Compound  Symmetry  Theory  Formation energy [eV per atom]
calcium indium oxide  P2_1/c, no. 14  r2SCANh  -2.11
MgZrN2  I41/amd  HSE06 hybrid DFT  -1.49
SrAg2SiS4  I222  r2SCAN meta-GGA  -1.02
β-TaON  P21/c  r2SCAN+D4  -2.24
F6K2Mo  P-3m1, no. 164  r2SCAN+U  -2.99
nitrogen oxychloride  P2_1/c, no. 14  rev-vdW-DF2  -0.11
Br5Ca4P  C2/m, no. 12  r2SCAN meta-GGA  -2.13
O9Sc4Sr3  R3, no. 146  r2SCANh  -3.54
Al4Mo3Si2  C2, no. 5  r2SCAN meta-GGA  -0.33
Cu2Ga2Te3Se  C2  HSE06 hybrid DFT  -0.47
LaYPd4  F-43m  r2SCAN meta-GGA  -0.80
CeOBr2  P63/mmc  HSE06+D3  -2.38
ordered Ga0.25Al0.75Sb  P-43m, no. 215  r2SCAN+rVV10  -0.22
Y2Ge2O7  P21/m  r2SCAN meta-GGA  -2.81
PaTaO5  C2/c  r2SCAN+rVV10  -3.51
NTi6  P-31m, no. 162  r2SCAN meta-GGA  -0.60
BiO4Rb3  R3c, no. 161  r2SCAN meta-GGA  -1.35
CN7Ti8  Fm-3m, no. 225  r2SCAN meta-GGA  -1.84
Ca4S3  R-3m, no. 166  r2SCAN+rVV10  -2.09
FeRhS4  P2_1/c, no. 14  r2SCAN meta-GGA  -0.48
Pd2SnY  Pnma, no. 62  r2SCAN meta-GGA  -0.86
N3YZr2  I4/mmm, no. 139  r2SCAN meta-GGA  -1.92
SnIrSe  P21/c  r2SCAN meta-GGA  -0.46
CuFO4PSr  P2_12_12_1, no. 19  r2SCAN+U  -2.65